Computed values

HSE06 hybrid DFT run on Au5 Cu3 in I4mm, P = 2 GPa finished: cell volume per atom = 15.4 Å³ per atom
WC run on Co1 Fe2 in P-3m1 finished: average DOS within approximately ±0.2 eV of the Fermi level = 0.730 states/eV per atom, ⟨vF⟩ = 3.827 10⁵ m/s, DOS spin polarization near EF = -35.60 %, maximum site-projected spin moment = 2.518 μB
mBEEF run on SiN2 in Pa-3, +2.4% uniaxial strain along [001], other dimensions held finished: electron band mass = 0.61 m_e
TPSS run on ordered Sn₀.₂Ge₀.₈S₀.₆Te₀.₄ in R3m, (0001) in-plane biaxial strain of +0.8% finished: electron band mass = 0.30 m_e
r2SCAN meta-GGA run on TlFeCl6 in R-3 finished: maximum site-projected spin moment = 3.957 μB
r2SCAN meta-GGA run on Ba3Sn2O7 in Cmmm, -2.4% biaxial strain in the (100) plane, other dimensions held finished: calculated energy gap = 2.75 eV
rev-vdW-DF2 run on Pt1 S2 Sn1 Te2 in P2/m, (001) in-plane biaxial strain of -1.2% finished: longest Pt–neighbour distance in the first coordination sphere = 2.708 angstrom, lattice strain Δd/d0 of the (001) planes = 0.867 %
GGA-PBEsol run on ilmenite-type MgGeO3 in R-3, -1% uniaxial strain along [1-100] finished: electron band mass = 0.33 m_e
HSE06 hybrid DFT run on Nb3 P2 in P4/mbm finished: cell volume per atom = 15.2 Å³ per atom
SevenNet-l3i5 (machine-learned potential) run on Sc4RuCo3 in P4/mmm (remark: without LO-TO splitting) finished: top zone-centre optical mode = 282 cm-1
r2SCAN meta-GGA run on Al5 Ir6 Li1 in Cmmm, under uniaxial strain of +0.5% in the [001] direction (remark: doubtful) finished: strain energy Es = 0.314 meV/atom
r2SCAN meta-GGA run on N2 Se1 Ti2 in P6₃/mmc finished: average DOS within approximately ±0.2 eV of the Fermi level = 0.078 states/eV per atom, shear modulus (VRH average) = 65.87 GPa, modulus of elasticity (Hill average) = 174.5 GPa, elastic constant C11 = 264.4 GPa, elastic constant C12 = 147.2 GPa, elastic constant C13 = 105.4 GPa
HSE06 hybrid DFT run on Hf4TiSSe9 in P3m1 finished: calculated energy gap = 0.81 eV
GGA-PBEsol run on Ca1 N2 Ti1 in Pmmn finished: shear modulus (VRH average) = 60.94 GPa, modulus of elasticity (Hill average) = 158.0 GPa, Hill-averaged Poisson ratio = 0.296, longitudinal acoustic velocity (polycrystalline average) = 7.575 km/s, polycrystalline transverse sound velocity = 4.074 km/s
r2SCAN meta-GGA run on Ge2 In2 La2 O1 in I4/mmm finished: calculated energy gap = 0.00 eV
HSE06 hybrid DFT run on ordered Ir₂Te₁.₂₅S₁.₇₅ in P1, (001) biaxial strain, ε∥ = +2.4%, ε⊥ = 0 (remark: doubtful) finished: calculated energy gap = 0.48 eV